Calculated properties

compound, symmetry, case, method, remark, energy of formation [eV]
ordered Ge0.125Si0.875, Pmn21, "neutral germanium monovacancy (V(Ge)), 32-atom cell, Si-rich", r2SCAN, -, 3.53
CaLa2Bi9, P4/mmm, "neutral lanthanum monovacancy (V(La)), 24-atom cell, from the pure elements", HSE06, doubtful: it includes the strain energy of another functional's geometry, 3.23